compound	case	functional	remark	result
amorphous In-Zn oxide (In:Zn = 1:3)	Zn atom (bonded to 4 O at 1.92 to 2.05 Å), defect-free, quenched sample 1	HSE06 on r2SCAN geometries	such values missed their lab check; a learned potential made the glass	zinc-67 quadrupolar coupling C_Q 17.6 MHz
gaseous CoCl(CO)3⁺	quartet, cation of: tricarbonylchlorocobalt	PBE0-D3(BJ)//ωB97X-D3(BJ)	a ground state's spin is unsure	doublet-state electronic energy with respect to the quartet state 0.06 eV
SiO2/Si(111) stack (structure 2)	Si atom (bonded to 1 O at 1.66 Å and 3 Si at 2.35 to 2.38 Å; 0.9 Å into the Si from the interface) in a stack	PBEsol ΔSCF on HSE06 geometries	atoms' shifts narrowly missed their lab check; one small model of the interface; the frozen core made Si's shifts 12% too large in test molecules	Si 2p BE shift (reference: mean Si⁰ peak position inside the Si layer) 0.83 eV; Si 2p BE shift due to initial-state effects, relative to the average BE inside the Si 0.50 eV; final-state part of the Si 2p CLS (vs. Si interior mean) 0.33 eV
CH3CCHC(ads) → CH2CCHC(ads) + H(ads) on CoSi2(110) with mixed Co/Si termination	-	rev-vdW-DF2	this method missed its lab check	activation energy (Ea) relative to the adsorbed reactant state 0.51 eV